Computed values

At the optB86b-vdW level, an antiparallel bilayer of H-WTe2 on ZrS2 sliding from AbC AcA to AbC BaB stacking (sites lettered from the bottom, anions in capitals, strained to a common lattice) (remark: not checked against measurements; rough, as the gap is nearly or fully closed) shows a change in the electrostatic potential jump, upper minus lower vacuum of -65.0 mV and a switchable vertical polarization in 2D (half the absolute difference in areal dipole density between the two states) of 0.288 pC/m.
At the HSE06-D3(BJ) on r2SCAN+rVV10 geometries level, an antiparallel bilayer of Sb2Te3 sliding from AbCaB CbAcB to AbCaB AcBaC stacking (sites lettered from the bottom, anions in capitals) (remark: not checked against measurements) shows a change in the electrostatic potential jump, upper minus lower vacuum of -86.6 mV and a switchable vertical polarization in 2D (half the absolute difference in areal dipole density between the two states) of 0.383 pC/m.